IrMn3(0001) surface [P63/mmc, No. 194], 7.9 Å thick film | r²SCAN (remark: doubtful) | calculated bandgap energy 0.00 eV [expt.: bulk IrMn3 (L12 (AuCu3 type), Pm-3m): band gap 0 eV (metallic, no gap)]
GaAlNAs [P3m1], (11-20) surface, 3.6 Å film | r²SCAN | IP 5.75 eV